Simulation summary

At the r2SCAN meta-GGA level, cubic Fe2VAl [F-43m] shows a highest magnetic moment on any atom of 2.68 Bohr magnetons, a magnetization of 0.72 T and an absolute DOS spin polarization at E_F of 40 %.

At the r2SCAN meta-GGA level, GdGe39SbTe8Se31 [P1] (remark: the magnetic order is undecided) shows a highest magnetic moment on any atom of 7.00 Bohr magnetons, a magnetization of 0.04 T and an E(lowest non-FM order) − E(FM) of 0.0 meV per magnetic atom.

At the r2SCAN meta-GGA level, monoclinic Gd15Ti9O40 [Pm] (remark: the magnetic order is undecided) shows a highest magnetic moment on any atom of 6.87 Bohr magnetons, a magnetization of 0.08 T and an E(lowest non-FM order) − E(FM) of -3 meV per magnetic atom.

According to r2SCAN meta-GGA, Ag4CrSn3Te8 [R-3m] (remark: the magnetic order is undecided) has a highest magnetic moment on any atom of 3.54 Bohr magnetons, an absolute DOS spin polarization at E_F of 23 % and an E(lowest non-FM order) − E(FM) of 4 meV per magnetic atom.

According to r2SCAN meta-GGA, hexagonal Fe6AlGe [P-6m2] has a highest magnetic moment on any atom of 2.65 Bohr magnetons, a magnetization of 1.80 T, an absolute DOS spin polarization at E_F of 25 % and an E(lowest non-FM order) − E(FM) of 58 meV per magnetic atom.

According to r2SCAN meta-GGA, tetragonal Ni4Co4Ga3O16 [P-4m2] has a highest magnetic moment on any atom of 1.18 Bohr magnetons, a magnetization of 0.00 T, an absolute DOS spin polarization at E_F of 0.00 % and an E(lowest non-FM order) − E(FM) of -5 meV per magnetic atom.

At the r2SCAN meta-GGA level, Ti10V2Mo4N15 [I4/mmm] shows a highest magnetic moment on any atom of 1.07 Bohr magnetons, a magnetization of 0.04 T, an absolute DOS spin polarization at E_F of 6 % and an E(lowest non-FM order) − E(FM) of 16 meV per magnetic atom.

At the r2SCAN+rVV10 level, monoclinic HfZr4Ti2TcSe16 [C2/m] (remark: the magnetic order is undecided) shows a highest magnetic moment on any atom of 2.04 Bohr magnetons, a magnetization of 0.06 T and an E(lowest non-FM order) − E(FM) of -7 meV per magnetic atom.

According to r2SCAN+U, orthorhombic Mg3NiO4 [Cmmm] has a highest magnetic moment on any atom of 1.69 Bohr magnetons, a magnetization of 0.00 T and an E(lowest non-FM order) − E(FM) of -3 meV per magnetic atom.

At the r2SCAN meta-GGA level, monoclinic Sc16Pt7Ge8 [Pm] shows a highest magnetic moment on any atom of 0.10 Bohr magnetons, a magnetization of 0.02 T and an absolute DOS spin polarization at E_F of 6 %.

At the r2SCAN meta-GGA level, orthorhombic Ti5Fe4In2 [Cmmm] (remark: the magnetic order is undecided) shows a highest magnetic moment on any atom of 1.87 Bohr magnetons, a magnetization of 0.08 T and an absolute DOS spin polarization at E_F of 24 %.

At the r2SCAN meta-GGA level, HfCoAuZn [I-4m2] shows a highest magnetic moment on any atom of 1.73 Bohr magnetons, a magnetization of 0.00 T, an absolute DOS spin polarization at E_F of 0.00 % and an E(lowest non-FM order) − E(FM) of -26 meV per magnetic atom.

According to r2SCAN meta-GGA, orthorhombic YThCo10 [Cmmm] has a highest magnetic moment on any atom of 1.86 Bohr magnetons, a magnetization of 1.04 T, an absolute DOS spin polarization at E_F of 65 % and an E(lowest non-FM order) − E(FM) of 132 meV per magnetic atom.

According to r2SCAN meta-GGA, Y2CoAl [P63/mmc] (remark: the magnetic order is undecided) has a highest magnetic moment on any atom of 1.04 Bohr magnetons, a magnetization of 0.00 T, an absolute DOS spin polarization at E_F of 0.00 % and an E(lowest non-FM order) − E(FM) of -3 meV per magnetic atom.

At the r2SCAN meta-GGA level, cubic Ba2BiZnO6 [Fm-3m] shows a highest magnetic moment on any atom of 0.15 Bohr magnetons, a magnetization of 0.08 T, an absolute DOS spin polarization at E_F of 81 % and an E(lowest non-FM order) − E(FM) of 18 meV per magnetic atom.

According to r2SCAN+U, tetragonal vanadium(IV) oxide (VO2) [I4/m] has a highest magnetic moment on any atom of 0.80 Bohr magnetons, a magnetization of 0.32 T and an E(lowest non-FM order) − E(FM) of 8 meV per magnetic atom.